DFT results

According to r2SCAN ΔSCF on r2SCAN+rVV10 geometries, a surface Al atom (bonded to 3 O, and to O of the adsorbate; 0.3 Å above the adsorbate-free surface's top heavy atom) beside intact adsorbed MoOCl4 on bare (0001) surface of α-Al<sub>2</sub>O<sub>3</sub> (coverage 0.73 per nm²) (remark: its lab check passed, but had no case like this; partly dissociated, with a bond stretched by over 18%; a bond of the surface opens) has a core-level Al 2p3/2 binding-energy shift (relative to the substrate's own line) of 0.12 eV, an initial-state part of the Al 2p3/2 shift (relative to the substrate's own line) of -0.14 eV and a final-state (screening) part of the Al 2p3/2 shift (relative to the substrate's own line) of 0.26 eV.